## La4PdN [C2/c, monoclinic]
r²SCAN results
closest La–N contact distance: 2.50 angstrom
closest La–Pd contact distance: 2.89 angstrom

## C18H10Cd2N4O12 [C2/m, monoclinic]
r2SCAN+rVV10 results
closest O–H contact distance: 0.98 angstrom
closest C–H contact distance: 1.08 angstrom
closest C–O contact distance: 1.24 angstrom
closest C–N contact distance: 1.33 angstrom
closest Cd–O contact distance: 2.39 angstrom

## FrZnAmTe3 [Cmcm, orthorhombic]
r2SCAN+rVV10 results
closest Zn–Te contact distance: 2.64 angstrom
closest Am–Te contact distance: 3.12 angstrom
closest Fr–Te contact distance: 3.86 angstrom

## Sr4Sb2O [P2_1/m, monoclinic]
r2SCAN+rVV10 results
closest Sr–O contact distance: 2.29 angstrom
closest Sr–Sb contact distance: 3.23 angstrom